Simulation summary

crystal	symmetry	functional	remark	result
Ac2O2Te	I4/mmm, #139	r²SCAN	-	shear modulus 33.4 GPa; Young's modulus 85.6 GPa; Poisson ratio 0.28; density 8.24 g/cm³; hydrostatic bulk modulus 64.2 GPa; universal anisotropy index 0.80
Pt2RhSc5	Pbam, #55	r²SCAN	-	states at the Fermi level 0.71 per eV per atom
Au3Ag2Pd	P21/m, #11	r²SCAN	-	mean Bader basin volume (Pd) 16.1 Å³; mean Bader basin volume (Ag) 15.3 Å³; mean Bader basin volume (Au) 18.3 Å³
MnAuSn2	P-3m1	r²SCAN	-	unscreened plasma energy of free electrons 5.10 eV; least unscreened plasma energy over polarisations 4.20 eV; lowest plasmon 13.63 eV; plasmonic quality −ε1/ε2 at 633 nm 0.61; sunlight absorbed by an opaque piece 30 %; daylight through a 10 nm film 17 %
InSe2	C2/m, #12	r²SCAN+rVV10	-	electrons per atom (filled shells, In 5s) 1.0; band centre from the valence band top (filled shells, In 5s) -6.04 eV; electrons per atom (filled shells, In 5p) 1.6; electrons per atom (filled shells, Se 4p) 4.4; band centre from the valence band top (filled shells, Se 4p) -2.79 eV
Cu3SiO4	I-42m, #121	HSE	-	calculated least direct gap 0.64 eV
HoCo6Ge6	P6/mmm	r²SCAN	4f moments left out	log moment slope with log volume 8.53; hydrostatic bulk modulus 145 GPa
Sn3P4	R-3m, #166	r²SCAN+rVV10	-	interband ε2 (3 eV) 16; interband ε2 (5 eV) 13